ordered Zn0.5Hg0.5S0.5Se0.5 in P2/m | PET-OMAD-S (machine-learned potential) (remark: without LO-TO splitting) | top zone-centre optical mode 267 cm-1